Calculated properties

Q: What does revTPSS give for Ga4Pt in Im-3m?
A: The ρ is 8.12 g/cm^3 and the N(EF) is 0.53 per eV per atom.

Q: What does r²SCAN give for VTi3Si4 in Pm?
A: The ρ is 4.46 g/cm^3, the formation energy with respect to competing phases is 61 meV per atom, the cohesive energy is 5.37 eV per atom and the N(EF) is 0.52 per eV per atom.

Task: estimate the r²SCAN result for Al3Te5 in Pmma.
Answer: ρ 4.50 g/cm^3, formation energy with respect to competing phases 18 meV per atom and cohesive energy 3.28 eV per atom

Q: What does r²SCAN give for Cu2CdSnSe2S2 in C2?
A: The ρ is 5.28 g/cm^3, the formation energy with respect to competing phases is 16 meV per atom and the cohesive energy is 3.37 eV per atom.

Task: estimate the r2SCANh result for NbNdO4 in P2/c.
Answer: ρ 6.34 g/cm^3 and formation energy with respect to competing phases 6 meV per atom

Q: What does r²SCAN give for InYN2 in Pna2_1?
A: The ρ is 5.76 g/cm^3 and the cohesive energy is 4.93 eV per atom.

Q: What does r²SCAN give for Nb5ScC6 in P4/mmm?
A: The ρ is 7.07 g/cm^3, the formation energy with respect to competing phases is 37 meV per atom, the cohesive energy is 7.50 eV per atom and the N(EF) is 0.30 per eV per atom.

Task: estimate the r2SCAN+rVV10 result for TaOF3 in I4/m.
Answer: ρ 6.34 g/cm^3, formation energy with respect to competing phases 44 meV per atom and cohesive energy 6.17 eV per atom

Task: estimate the r2SCAN+U result for BiVO4 in P21/c.
Answer: ρ 6.28 g/cm^3 and formation energy with respect to competing phases 16 meV per atom
When BiVO4 (pucherite, Pbcn) is measured, the density is 6.63 g/cm³ (calculated from unit cell, X-ray).

Task: estimate the r2SCAN+rVV10 result for MgCa2Te3 in P2/m.
Answer: ρ 4.17 g/cm^3, formation energy with respect to competing phases 55 meV per atom and cohesive energy 3.87 eV per atom

Q: What does GGA-PBEsol give for CaAu2 in Imma?
A: The ρ is 11.05 g/cm^3 and the N(EF) is 0.31 per eV per atom.

Task: estimate the r²SCAN result for V4LaCa3O12 in Im-3.
Answer: ρ 4.95 g/cm^3, formation energy with respect to competing phases 10 meV per atom, cohesive energy 6.24 eV per atom and N(EF) 0.28 per eV per atom

Task: estimate the r²SCAN result for GaZnGeN3 in P2_1.
Answer: ρ 6.09 g/cm^3, formation energy with respect to competing phases 3 meV per atom and cohesive energy 4.20 eV per atom

Q: What does r²SCAN give for Mo2ZrO8 in P-3m1?
A: The ρ is 3.71 g/cm^3, the formation energy with respect to competing phases is 6 meV per atom and the cohesive energy is 6.14 eV per atom.
Experiment gives Mo2ZrO8 (monoclinic, C2/c) a density of 4.771 g/cm³ (powder, X-ray density, X-ray diffraction).

Task: estimate the r2SCAN+rVV10 result for GeSbSe in C2/m.
Answer: ρ 5.34 g/cm^3, formation energy with respect to competing phases 66 meV per atom and cohesive energy 3.28 eV per atom

Task: estimate the GGA-PBEsol result for MgTi6In in Fm-3m.
Answer: ρ 5.11 g/cm^3, formation energy with respect to competing phases 83 meV per atom and N(EF) 1.09 per eV per atom

Q: What does SCAN give for BaLa2O4 in Pnma?
A: The ρ is 6.38 g/cm^3.

Q: What does r²SCAN give for LiCuH2 in R-3m?
A: The ρ is 3.40 g/cm^3, the formation energy with respect to competing phases is 103 meV per atom and the cohesive energy is 2.67 eV per atom.

Q: What does r2SCAN+U give for VSbO4 in I41md?
A: The ρ is 5.94 g/cm^3 and the formation energy with respect to competing phases is -18 meV per atom.
When VSbO4 (P42/mnm) is measured, the density is 5980 kg/m³.

Task: estimate the r²SCAN result for BeTe in R3m.
Answer: ρ 5.01 g/cm^3 and cohesive energy 3.50 eV per atom
Experiment gives BeTe (F-43m) a cohesive energy of 661 kJ/mol (heats of formation). Experiment gives BeTe (zincblende, F-43m) a density of 5.09 g/cm³ (calculated (X-ray) density).

Q: What does r2SCAN+rVV10 give for Ti4Bi2O11 in C2/c?
A: The ρ is 6.32 g/cm^3, the formation energy with respect to competing phases is -1 meV per atom and the cohesive energy is 6.11 eV per atom.
Experiment gives it a density of 6.1 g/cm³ (single crystal, pycnometric).

Task: estimate the r2SCAN+rVV10 result for RbAgH3 in I4/mmm.
Answer: ρ 4.36 g/cm^3, formation energy with respect to competing phases 81 meV per atom and cohesive energy 2.23 eV per atom

Task: estimate the optB86b-vdW result for Hf2LuB2N2 in R-3m.
Answer: ρ 12.24 g/cm^3, formation energy with respect to competing phases 36 meV per atom and N(EF) 0.14 per eV per atom

Q: What does r²SCAN give for GaMgF3 in Pm-3m?
A: The ρ is 3.98 g/cm^3, the formation energy with respect to competing phases is 191 meV per atom and the cohesive energy is 4.31 eV per atom.

Task: estimate the r²SCAN result for Pt2Fe3 in I4/mmm.
Answer: ρ 13.58 g/cm^3, formation energy with respect to competing phases 26 meV per atom, cohesive energy 5.33 eV per atom and N(EF) 0.55 per eV per atom

Task: estimate the r2SCAN+rVV10 result for β-brass (CuZn) in Pm-3m.
Answer: ρ 8.72 g/cm^3, formation energy with respect to competing phases 2 meV per atom, cohesive energy 3.02 eV per atom and N(EF) 0.23 per eV per atom
When CuZn (Pm-3m) is measured, the density is 8.32 g/cm³ (zhanghengite, calculated from X-ray cell).

Q: What does r²SCAN give for SnBi2Sb2 in P-3m1?
A: The ρ is 7.83 g/cm^3, the formation energy with respect to competing phases is 53 meV per atom, the cohesive energy is 2.54 eV per atom and the N(EF) is 0.24 per eV per atom.

Q: What does r²SCAN give for CoBe7 in Fm-3m?
A: The ρ is 3.08 g/cm^3, the formation energy with respect to competing phases is 72 meV per atom, the cohesive energy is 3.96 eV per atom and the N(EF) is 0.23 per eV per atom.

Q: What does r²SCAN give for PdBeO2 in P4_2/mmc?
A: The ρ is 6.44 g/cm^3, the formation energy with respect to competing phases is 86 meV per atom, the cohesive energy is 5.09 eV per atom and the N(EF) is 0.02 per eV per atom.

Q: What does r2SCAN+rVV10 give for Bi3Tl in R-3m?
A: The ρ is 10.52 g/cm^3, the formation energy with respect to competing phases is 112 meV per atom, the cohesive energy is 2.40 eV per atom and the N(EF) is 0.64 per eV per atom.

Q: What does r2SCAN+U give for Cu3Y3O8 in P2_1?
A: The ρ is 5.18 g/cm^3 and the formation energy with respect to competing phases is 58 meV per atom.

Q: What does r2SCAN+U give for VO2 in Pmma?
A: The ρ is 4.66 g/cm^3 and the formation energy with respect to competing phases is 8 meV per atom.
In the lab, VO2 (monoclinic, P21/c) shows a density of 4.65 g/cm³ (X-ray density).